DFT results

compound, space group, theory, remark, formation energy per atom [eV per atom]
trigonal Ba1 Ga3 In1 Mg1, P3m1, PBEsol, -, -0.34
rhombohedral O3 Os1 Tl1, R-3, SCAN+rVV10, doubtful: it includes the strain energy of another functional's geometry, -0.93
tetragonal ordered USi0.5Ge0.5O4, I-4, r2SCAN, doubtful: it includes the strain energy of another functional's geometry, -3.04
hexagonal In6 La1 Y2, P6/mmm, r2SCAN, -, -0.58
Sc4SbS4, C2/m, PBEsol, -, -1.75
monoclinic Cs2 Se1 Sn1 Te3 Zn1, Cm, HSE06, -, -0.80
orthorhombic Ba1 S2 Sr1 Te2 Zr1, Cmcm, BLYP, doubtful: it includes the strain energy of another functional's geometry, -1.87
Cu2HgSnSe3S, Cm, SOGGA, -, -0.25
tetragonal H4 I1 Sb1, P4/nmm, r2SCAN+D3(BJ), -, 0.10
rhombohedral Ge1 Mg1 O6 Sc2, R3, PBEsol, -, -2.88
K2LaO6I, Fm-3m, PBEsol, -, -1.80
monoclinic O3 Ti1 V1, P2_1/m, PBEsol, -, -2.64
Zr2Pt3Se10, C2/m, SG4, doubtful: it includes the strain energy of another functional's geometry, -0.74
monoclinic ordered MgGa0.5AlIn0.5O4, Cm, LAK, doubtful: it includes the strain energy of another functional's geometry, -2.76
LiAgPbMnCl6, R3, PET-OMat-S (machine-learned potential), -, -1.29
orthorhombic ordered BaSi0.5Ge1.5, Imm2, SOGGA, -, -0.51